Calculated properties

Compound  Space group  Functional  V/N [A^3/atom]
NiRhAl2  #119  r2SCAN+rVV10  13
La3C2  #164  rev-vdW-DF2  25
HfMo3S6Te2  P3m1  rVV10  21
SnSi4C3Ge2  #8  HSE12  15